Simulation summary

compound, theory, result
monolayer MoTe2 stacked on monolayer MoxW1−xTe2 (x = 0.75), HSE06 with r²SCAN's spin-orbit shift, calculated Eg(Mo0.75W0.25Te2) 1.33 eV; calculated Eg(MoTe2) 1.37 eV
monolayer BiBrTe stacked on monolayer GaS, HSE06 with r²SCAN's spin-orbit shift, calculated Eg(GaS) 3.30 eV; calculated Eg(BiBrTe) 1.41 eV
monolayer YOBr stacked on monolayer SnS2, HSE06 with r²SCAN's spin-orbit shift, calculated Eg(SnS2) 2.46 eV; calculated Eg(YOBr) 5.89 eV
monolayer SnSe2 stacked on monolayer MoSi2N4, HSE06 with r²SCAN's spin-orbit shift, calculated Eg(MoSi2N4) 2.40 eV; calculated Eg(SnSe2) 1.45 eV
ScOBr on In2Se3-tet, HSE06 with r²SCAN's spin-orbit shift, calculated Eg(In2Se3-tet) 1.50 eV; calculated Eg(ScOBr) 4.83 eV
monolayer SbI3 stacked on monolayer TiNBr, HSE06 with r²SCAN's spin-orbit shift, calculated Eg(TiNBr) 1.60 eV; calculated Eg(SbI3) 2.42 eV
BiBrTe on PtSe2, HSE06 with r²SCAN's spin-orbit shift, calculated Eg(PtSe2) 1.74 eV; calculated Eg(BiBrTe) 1.41 eV
monolayer ZnPS3 stacked on monolayer MoSe2, HSE06 with r²SCAN's spin-orbit shift, calculated Eg(MoSe2) 1.79 eV; calculated Eg(ZnPS3) 3.43 eV
monolayer MoSi2N4 stacked on monolayer MoSe2, HSE06 with r²SCAN's spin-orbit shift, calculated Eg(MoSe2) 1.79 eV; calculated Eg(MoSi2N4) 2.40 eV
monolayer HfS3 stacked on monolayer phosphorene, HSE06 with r²SCAN's spin-orbit shift, calculated Eg(phosphorene) 1.55 eV; calculated Eg(HfS3) 1.94 eV
monolayer WSTe stacked on monolayer MoxW1−xS2 (x = 0.25), HSE06 with r²SCAN's spin-orbit shift, calculated Eg(Mo0.25W0.75S2) 2.05 eV; calculated Eg(WSTe) 1.65 eV
monolayer MgI2 stacked on monolayer PtSTe, HSE06 with r²SCAN's spin-orbit shift, calculated Eg(PtSTe) 1.23 eV; calculated Eg(MgI2) 4.25 eV
monolayer ZrSeS stacked on monolayer MoTeS, HSE06 with r²SCAN's spin-orbit shift, calculated Eg(MoTeS) 1.49 eV; calculated Eg(ZrSeS) 1.38 eV
PtSTe on WSSe, HSE06 with r²SCAN's spin-orbit shift, calculated Eg(WSSe) 1.90 eV; calculated Eg(PtSTe) 1.23 eV
PbFI on InSe, HSE06 with r²SCAN's spin-orbit shift, calculated Eg(InSe) 2.39 eV; calculated Eg(PbFI) 2.77 eV
monolayer MgBr2 stacked on monolayer PtO2, HSE06 with r²SCAN's spin-orbit shift, calculated Eg(PtO2) 3.43 eV; calculated Eg(MgBr2) 5.90 eV
monolayer CdBr2 stacked on monolayer WS2, HSE06 with r²SCAN's spin-orbit shift, calculated Eg(WS2) 2.04 eV; calculated Eg(CdBr2) 4.38 eV
GaGeTe on Mo0.25W0.75S2, HSE06 with r²SCAN's spin-orbit shift, calculated Eg(Mo0.25W0.75S2) 2.05 eV; calculated Eg(GaGeTe) 1.58 eV
CH on GaGeTe, HSE06 with r²SCAN's spin-orbit shift, calculated Eg(GaGeTe) 1.58 eV; calculated Eg(CH) 4.32 eV
monolayer BN stacked on monolayer ZrSeS, HSE06 with r²SCAN's spin-orbit shift, calculated Eg(ZrSeS) 1.38 eV; calculated Eg(BN) 5.65 eV
monolayer HgI2 stacked on monolayer In2Se3-tet, HSE06 with r²SCAN's spin-orbit shift, calculated Eg(In2Se3-tet) 1.50 eV; calculated Eg(HgI2) 2.56 eV
monolayer WSTe stacked on monolayer GeSe, HSE06 with r²SCAN's spin-orbit shift, calculated Eg(GeSe) 1.82 eV; calculated Eg(WSTe) 1.65 eV
monolayer MoS2 stacked on monolayer MoxW1−xTe2 (x = 0.75), HSE06 with r²SCAN's spin-orbit shift, calculated Eg(Mo0.75W0.25Te2) 1.33 eV; calculated Eg(MoS2) 2.07 eV
GaS on phosphorene, HSE06 with r²SCAN's spin-orbit shift, calculated Eg(phosphorene) 1.55 eV; calculated Eg(GaS) 3.30 eV